With PBEsol on HSE06 geometries, we obtain for interstitial Ag in 4H-SiC (P63mc) (4H polytype, charge 0, spin 1/2, about Cs symmetry, nucleus: Si with 3 C at 1.79 to 1.96 Å, 1 Ag at 2.15 Å and 3 Si at 2.44 to 2.55 Å, with the most spin) (remark: this charge is never the stable one; the isotropic part lacks core polarization) an isotropic HFCC of ²⁹Si of -348 MHz and an axial spin-dipolar term b of the ²⁹Si A-tensor (A∥ = a_iso + 2b) of -36.5 MHz.

With r²SCAN on HSE06 geometries, we obtain for As_Si–S_Si in silicon (Si) (charge 0, spin 1/2, about Cs symmetry, nucleus: Si with 4 Si at 2.36 to 2.37 Å, 5.88 Å from the atom with the most spin, mean of 2 alike) (remark: the cell is far too small for this state; the isotropic part lacks core polarization) an isotropic HFCC of ²⁹Si of -19.1 MHz and an axial spin-dipolar term b of the ²⁹Si A-tensor (A∥ = a_iso + 2b) of -0.51 MHz.